Computed values

crystal, symmetry, case, method, remark, ΔE_sub [eV]
eta-Ti3N2, -, "C-for-N substitution (CN), 1 in 14", DFT-PBEsol, -, 1.93
stannite Cu2ZnGeS4, I-42m, "Ru substituting for Cu, 1 in 8", PET-OMat-S (machine-learned potential), -, 2.20
Pt2Te3, "C2/m, #12", "Ge-for-Pt substitution (GePt) (next to 3 Pt and 3 Te), 1 in 12", DFT-PBEsol, -, 1.04
IrSn2, "Fm-3m, #225", "Pt-for-Ir substitution (PtIr), 1 in 8", DFT-r2SCAN, -, -0.66
Nb2GaC, "R-3m, #166", "Pb-for-Ga substitution (PbGa), 1 in 7", DFT-HSE06, -, 1.06
MgCrPd6, Pmmm, "V substituting for Cr, 1 in 4", BEEF-vdW, doubtful: it includes the strain energy of another functional's geometry, -0.65
MgCr2O4, "I41/amd, #141", "Cd-for-Cr substitution (CdCr), 1 in 8", DFT-PBEsol, -, 3.13
BaMnFeP2, "I-4m2, #119", "S-for-P substitution (SP), 1 in 10", MACE-MPA-0 (machine-learned potential), -, -0.04
ZrSn2S2Se4, P3m1, "Pb substituting for Sn (next to 3 S and 3 Se), 1 in 8", rev-vdW-DF2, -, 1.13
HfZr2S6, "R-3, #148", "Ta-for-Hf substitution (TaHf), 1 in 4", vdW-DF, doubtful: it includes the strain energy of another functional's geometry, 2.20
LaYPd2, "P4/mmm, #123", "Pt-for-Pd substitution (PtPd), 1 in 16", DFT-HSE06, doubtful: it includes the strain energy of another functional's geometry, -0.69
SnGeO4, Cmmm, "Fe substituting for Ge, 1 in 8", r2SCAN+rVV10, -, 1.87
CdIn2O4, "I41/amd, #141", "Ta-for-Cd substitution (TaCd), 1 in 4", DFT-r2SCAN, doubtful: two programs disagree under PBEsol, -0.27
ScZn2, "P63/mmc, #194", "Cd-for-Zn substitution (CdZn) (6-fold site), 1 in 24", SevenNet-l3i5 (machine-learned potential), -, 0.38
In2SnO5, "Cmcm, #63", "Pb-for-In substitution (PbIn), 1 in 8", PET-MAD-S 1.6 (machine-learned potential), -, 2.19
RbC2O2, "P-1, #2", "N-for-C substitution (NC), 1 in 12", DFT-HSE06, doubtful: it includes the strain energy of another functional's geometry, 2.04
KAuC2, P4/mmm, "Ag substituting for Au, 1 in 8", DFT-PBEsol, -, 0.70
monoclinic ZnWO4, -, "As-for-O substitution (AsO) (2-fold site), 1 in 16", DFT-r2SCAN, -, 6.26
Cd2Hg3Se3Te2, Cm, "P substituting for Se (site 3 of 3), 1 in 9", N12, -, 1.33
Rb2PdO2, "Cmc21, #36", "Cs-for-Rb substitution (CsRb) (4-fold site), 1 in 12", DFT-PBEsol, -, 0.15
chalcopyrite CdGeAs2, "I-42d, #122", "Lu-for-Cd substitution (LuCd), 1 in 8", DFT-r2SCAN, -, -0.71
GeSi3, Pm, "Bi substituting for Ge (next to 3 Ge and 1 Si), 1 in 8", WC, doubtful: it includes the strain energy of another functional's geometry, 1.34
SrCu2O2, "I41/amd, #141", "Pt-for-Cu substitution (PtCu), 1 in 12", DFT-HSE06, -, 1.20
Ti4RuNi3, "P4/mmm, #123", "Co-for-Ni substitution (CoNi) (site 2 of 3), 1 in 12", DFT-r2SCAN, "doubtful: the cells may be in different spin or electronic states, so their differences needn't come from the stated change", -0.22
D019 MoIr3, -, "Au-for-Ir substitution (AuIr), 1 in 18", DFT-r2SCAN, -, 1.84
Ti2PtNiGe2, "P-4m2, #115", "Si-for-Ge substitution (SiGe), 1 in 8", DFT-PBEsol, -, -0.25
La4Sb3Bi, "I4/mmm, #139", "Si-for-Sb substitution (SiSb) (site 2 of 2), 1 in 12", r2SCAN+SOC, -, 2.27
HfNi4Al3, P4/mmm, "Ga substituting for Al (site 3 of 3), 1 in 12", DFT-HSE06, -, 0.54
Sr2PtH4, "I4/mmm, #139", "Co-for-Pt substitution (CoPt), 1 in 5", r2SCAN+rVV10, -, 2.58
Cs2AgNbSe4, Fddd, "Ti substituting for Nb, 1 in 4", DFT (LDA), doubtful: it includes the strain energy of another functional's geometry, 0.03
AgCd2InS4, "I-42m, #121", "Al-for-In substitution (AlIn), 1 in 5", TM, doubtful: it includes the strain energy of another functional's geometry, -1.29
Pt2CuAl, "P4/mmm, #123", "Si-for-Al substitution (SiAl), 1 in 8", DFT-r2SCAN, -, 1.28